First-principles data

r2SCAN+rVV10 run on germanium-doped Pca2_1 ZrO2 (6.25% of cation sites) with the dopants filling neighbouring cation planes perpendicular to the polar c axis successively, stress-free, Zr30Ge2O64 cell, single domain, axis 1 the long one and 3 along the polarization as counted from fluorite (remark: not checked against measurements) finished: film piezoelectric modulus d33,f under substrate clamping, along c = -5.15 pm/V